First-principles data

## [Y(SO4)(OH)(H2O)6] in water, dodecahedral, singlet, ligand bound by 1 sulfuryl O; ligand, in any protonation state: sulfate
B3LYP-D4/C-PCM with no outer waters results
bond length from Y to the ligand's sulfuryl O: 2.343 Å
bond length from Y to hydroxide: 2.178 Å
shortest bond length from Y to water: 2.425 Å
longest bond length from Y to water: 2.522 Å